Relaxed structures from a DFT study of the aqueous cleavage of the Sc-N bond of Sc(OH)F(H2O)-NHSc(OH)2(H2O) (a cluster model of ScN) by F⁻; 3 further explicit waters

They can include metastable forms and fragments. Learned potentials proposed many of the starting structures.

The reactants' complex (2 F, 14 H, 1 N, 8 O and 2 Sc atoms, charge -1, singlet), relaxed in B3LYP-D4 in a continuum of water:
27
pbc="F F F"
O 1.216 1.655 1.913
Sc -0.502 0.531 1.758
O 0.481 -1.196 2.195
O -1.681 1.345 3.132
N -0.499 1.173 -0.323
Sc 0.971 0.127 -1.677
O -0.729 -0.85 -2.709
O 0.953 1.654 -2.959
F 2.422 -0.853 -2.583
F -1.844 -2.22 -0.909
O 0.699 -1.753 -0.399
O 2.41 0.868 -0.204
O -2.282 -0.681 1.075
H 1.747 1.575 2.718
H -0.017 -1.938 2.566
H -1.324 -0.264 -3.201
H -1.365 2.016 3.754
H -1.422 1.092 -0.759
H -1.3 -1.396 -2.076
H 1.516 1.625 -3.746
H -2.148 -1.31 0.296
H 0.735 -1.605 0.593
H -0.22 -2.097 -0.541
H 2.015 1.197 0.692
H 3.182 0.321 0.005
H -2.744 -1.189 1.758
H -0.27 2.171 -0.37

An intermediate (2 F, 14 H, 1 N, 8 O and 2 Sc atoms, charge -1, singlet), relaxed in B3LYP-D4 in a continuum of water:
27
pbc="F F F"
O -3.683 -0.642 0.066
Sc -1.736 -0.429 0.416
O -0.877 0.195 2.153
O -1.283 -2.396 0.756
N -0.347 -0.398 -1.244
Sc 1.873 -0.558 -0.817
O 1.582 0.055 1.35
O 2.168 1.439 -1.131
F 2.25 -1.154 -2.652
F 3.652 -1.133 -0.134
O 1.14 -2.594 -0.138
O -1.988 1.792 0.023
O 0.381 2.99 0.015
H -4.3 0.098 -0.012
H -1.07 1.078 2.498
H 2.08 -0.501 1.967
H -1.849 -3.103 0.417
H -0.543 -1.199 -1.852
H 0.644 0.135 1.733
H 2.28 1.737 -2.045
H 1.077 2.395 -0.417
H 1.694 -3.051 0.511
H 0.191 -2.592 0.239
H -1.108 2.274 0.008
H -2.441 2.035 -0.799
H 0.679 3.102 0.931
H -0.467 0.425 -1.84

The products' complex (2 F, 14 H, 1 N, 8 O and 2 Sc atoms, charge -1, singlet), relaxed in B3LYP-D4 in a continuum of water:
27
pbc="F F F"
O -1.533 1.387 0.43
Sc 0.358 1.944 -0.094
O 1.418 0.654 -1.262
O 1.136 1.171 1.642
N -0.626 2.681 -2.112
Sc -0.348 -2.706 0.702
O -0.979 -3.803 -0.865
O 1.34 -1.762 -0.412
F -1.739 -3.193 2.007
F 1.016 -3.954 1.366
O 0.167 -1.126 2.208
O 0.982 3.831 0.114
O -1.619 -1.118 -0.2
H -1.791 1.448 1.361
H -0.481 -0.981 2.912
H -1.313 3.423 -1.952
H 2.083 1.223 1.832
H -1.12 1.932 -2.604
H -0.554 -4.649 -1.058
H 0.057 3.059 -2.774
H 2.228 -1.958 -0.08
H 1.37 -0.799 -0.765
H 0.574 -0.207 1.991
H 1.427 4.103 0.929
H -1.609 -0.129 0.053
H 1.386 0.694 -2.228
H -1.831 -1.167 -1.143

A reactant or product on its own (1 F, 8 H, 1 N, 5 O and 2 Sc atoms, singlet), relaxed in B3LYP-D4 in a continuum of water:
17
pbc="F F F"
O 1.327 1.526 -0.744
Sc -0.676 1.46 -0.039
O -0.676 1.663 1.877
O -1.82 2.627 -1.067
N -1.142 -0.612 -0.414
Sc 0.516 -1.972 -0.096
O 0.38 -2.625 1.726
O 2.148 -0.828 -0.343
F 0.435 -3.358 -1.425
H 1.531 1.845 -1.637
H -1.062 2.28 2.512
H -2.36 3.394 -0.833
H -1.482 -0.716 -1.378
H -1.925 -0.901 0.185
H 0.114 -3.496 2.053
H 1.775 0.596 -0.621
H 2.917 -0.884 0.242
